Rb2LaOsO6 (#225), zirconium-on-lanthanum substitution, sublattice concentration 1/4; HSE06; substitution energy 0.23 eV
Ti5Ru8Al3 (P2/m), Ga substituting for Al (site 2 of 2), 1 in 6; r2SCAN; density of states within about 0.4 eV of the Fermi level 0.403 states/eV per atom
Ba2Cu3BiO6 (#123), (101) surface, 11.0 Å thick film; HSE06 (remark: doubtful: it includes the strain energy of another functional's geometry); surface energy 0.69 J/m2
HfTi3Cu2 (#99), (110) surface, 6.3 Å thick film; HSE06 (remark: doubtful: it includes the strain energy of another functional's geometry); surface energy 2.19 J/m2
SrCu3O4 (#223), neutral fluorine at an interstitial site, 32 atoms per supercell; vdW-DF-cx; density of states within about 0.4 eV of the Fermi level 0.433 states/eV per atom
SrAu2AgAl2, slab model of the (11-20) surface, thickness ~9 Å, Li replacing the outermost Ag atoms; HSE06 (remark: doubtful); density of states within about 0.2 eV of the Fermi level 0.389 states/eV per atom
Ta3B4 (#71), bismuth-on-tantalum substitution (7-fold site), sublattice concentration 1/15; HSE06 (remark: doubtful: it includes the strain energy of another functional's geometry); substitution energy 8.08 eV
W3MoRu12 (#25), neutral boron at an interstitial site, 32 atoms per supercell; HSE06; density of states within about 0.4 eV of the Fermi level 0.678 states/eV per atom
AlBP2 (#31), gallium-on-aluminum substitution, sublattice concentration 1/8; HSE06; calculated widest gap near the Fermi level 1.135 eV; calculated gap between filled and empty levels 1.135 eV
Zn5S3Te2 (R3m), Bi substituting for S (site 3 of 3), 1 in 12; r²SCAN+D3(BJ) (remark: doubtful: the moment doesn't fit the electron count, so bands are partly filled on this k-mesh); net spin moment of the cell 0.555 μB; largest spin moment on one atom 0.097 μB
BaHBr2 (#10), neutral hydrogen vacancy, 32 atoms per supercell; PBEsol+SOC; net spin moment of the cell 0.998 μB; largest spin moment on one atom 0.349 μB; largest orbital moment on one atom, in size 0.001 μB
Fe2AlB2 (P4/mbm), (101) surface, 8.8 Å film; PBEsol; net magnetic moment 0.25 μB/atom
Mg4STe3 (#25), arsenic-on-sulfur substitution, sublattice concentration 1/4; DD-RSH-CAM (remark: doubtful); calculated widest gap near the Fermi level 1.721 eV
Mo3GeSi5 (Imm2), (010) surface, 19.3 Å film; LDA; density of states within about 0.2 eV of the Fermi level 0.339 states/eV per atom
CuF3, O substituting for F in a sheet, 1 in 24; PBEsol (remark: doubtful); ionization energy 9.14 eV
Zr4NbN5 (#166), neutral carbon at an interstitial site, 30 atoms per supercell; mBEEF; density of states within about 0.4 eV of the Fermi level 0.293 states/eV per atom
tungsten difluoride dioxide (#9), nanosheet, thickness 1 layer; r²SCAN+rVV10; electron affinity 6.64 eV
RuIr2NiAl4 (P4mm), Ag substituting for Ir (14-fold site), 1 in 8; r2SCAN; substitution energy 2.60 eV
Ti3Pt2NiSi3 (#44), (100) surface, 8.1 Å thick film; HISS; ionization energy 4.35 eV
Cu6InGa (#187), neutral copper vacancy (site 1 of 2), 24-atom simulation cell, with respect to the elemental phases; HSE06 (remark: doubtful: it includes the strain energy of another functional's geometry); formation energy 0.71 eV
Au12AgIn3 (#38); HSE12s; density of states within about 0.4 eV of the Fermi level 0.248 states/eV per atom
Y9Al3S2O (P-3m1); SevenNet-0 (machine-learned potential); volume 25.6 Å³/atom
SrRhPdP2 (#119), (100) surface, 6.2 Å thick film; HSE06 (remark: doubtful: it includes the strain energy of another functional's geometry); surface energy 0.84 J/m2
TiTaSi (#129); PET-MAD-S 1.6 (machine-learned potential); shear modulus (Hill average) 70.02 GPa; Young's modulus (Hill average) 182.2 GPa; elastic constant C11 202.4 GPa; elastic constant C12 156.7 GPa; elastic constant C13 85.53 GPa; elastic constant C33 317.2 GPa
Rh5Al, slab model of the (101) surface, t_film ≈ 11 Å, surface ∥ parent {331}_cubic, outermost Rh → Co; HSEsol (remark: doubtful); work function 4.38 eV
diniobium carbide (#164), (10-10) surface, 8.1 Å thick film; LDA (remark: doubtful: it includes the strain energy of another functional's geometry); surface energy 3.42 J/m2
ZrSbSe (#71), (100) surface, 9.4 Å thick film; LDA; density of states within about 0.2 eV of the Fermi level 0.199 states/eV per atom
chalcopyrite silver aluminum telluride, ruthenium-on-silver substitution, 25% Ru-doped; HSE06; calculated gap between filled and empty levels 0.000 eV
TaV2W3 (#123), molybdenum-on-tungsten substitution (next to 8 V and 6 W), sublattice concentration 1/12; r2SCAN; density of states within about 0.4 eV of the Fermi level 0.809 states/eV per atom
LaRh2Zn5 (#71), gallium-on-zinc substitution (9-fold site), sublattice concentration 1/20; HISS; density of states within about 0.4 eV of the Fermi level 0.376 states/eV per atom
USb2O6 (#12), nanosheet, thickness 1 layer; r²SCAN+D4; ionization energy 6.62 eV
CaLa2InO (#10), iron-on-indium substitution, sublattice concentration 1/6; HSE06; density of states within about 0.4 eV of the Fermi level 0.395 states/eV per atom; spin polarisation near the Fermi level -3.63 %; net spin moment of the cell 2.42 μB; largest spin moment on one atom 3.633 μB